At the MACE-MPA-0 (machine-learned potential) level, tetragonal YSc<sub>2</sub>InN<sub>4</sub> in P4/mmm, no. 123 shows a lowest zone-center optical phonon frequency (negative if imaginary) of 91.08 1/cm. According to DFT-r2SCAN, orthorhombic GaHBr in Immm, no. 71 has a lowest zone-center optical phonon frequency (negative if imaginary) of 30.19 1/cm, a direction-averaged optical dielectric constant of 3.902 and a long-wavelength index of refraction (isotropic average) of 1.975. At the DFT-r2SCAN level, rhombohedral HgZn<sub>3</sub>S<sub>3</sub>Se in R3m, no. 160 shows a lowest zone-center optical phonon frequency (negative if imaginary) of 27.08 1/cm. According to DFT (LDA), cubic CuPbBi in F-43m, no. 216 (pressurized to 3 GPa) has a lowest zone-center optical phonon frequency (negative if imaginary) of 80.34 1/cm.